DFT results

* ordered Cd0.8Hg0.2Te [No. 82]: DFT (PBEsol) orientationally averaged effective hole mass (harmonic average) 0.083 m_0
* Cu6Zn [No. 12]: DFT (PBEsol) formation energy from the elements -0.03 eV atom⁻¹
* Ge4H, atomically thin sheet, with Br for the outermost H: DFT (r2SCAN) VBM depth below vacuum 5.73 eV
* GeSiS4 [I-4]: DFT (PBE) orientationally averaged effective hole mass (harmonic average) 1.240 m_0
* Au3Ga3Sb2 [No. 25]: PET-OMAD-S (machine-learned potential) frequency of the highest optical mode at Γ in the computed cell 207.3 cm⁻¹
* NbP [No. 109], (110) facet, 5.8 Å film: DFT (LDA) vacuum work function 4.09 eV
* Sn2S3Se [Cm], sheet, 2 layers: PBE+D3(BJ) (remark: doubtful) VBM depth below vacuum 6.12 eV
* ordered Hf1.5Zr0.5CN [No. 25], O dopant on a N site (next to 6 Hf), 25% O: DFT (LDA) N(E) within ~0.4 eV of EF 0.224 states/eV per atom
* LiPd [No. 187], (11-20) facet, 8.2 Å film: DFT (PBEsol) (remark: doubtful) N(E) within ~0.2 eV of EF 0.450 states/eV per atom
* alpha-cristobalite SiO2 [No. 92]: DFT (PBEsol) cell parameter a 5.046 Å, lattice parameter c 7.037 Å [measured: a = 4.97, c = 6.93 Å (α-cristobalite, 298 K)]
* ordered In0.5Al0.25Ga0.25As0.75Sb0.25 [No. 6], neutral As-on-In antisite defect (next to 2 As and 2 Sb), 32-atom cell, from the pure elements: DFT (PBEsol) formation energy 1.12 eV
* L10 NiPt: EAM (force field) volume per atom 12.6 Å³ per atom
* ordered In0.25Ga0.75N [No. 186], neutral N vacancy (site 2 of 2), 32-atom cell, from the pure elements: DFT (PBE) formation energy 2.50 eV
* GeTiO4 [No. 113], (100) facet, 9.1 Å film: DFT (PBE) E_surf 0.61 J/m2
* paraelectric CsH2PO4: DFT (PBE) formation energy from the elements -1.83 eV atom⁻¹ [measured: formation enthalpy = -374 kcal/mol (298 K)]
* ordered Sn0.0625Ge0.0625Si0.875 [No. 111], As dopant on a Si site (site 5 of 5), 1 in 28: DFT (PBE) cell parameter a 5.567 Å, lattice parameter c 11.08 Å, mean dopant-site bond length (CN = 4) 2.458 Å, volumetric strain based on volume per atom 0.198 %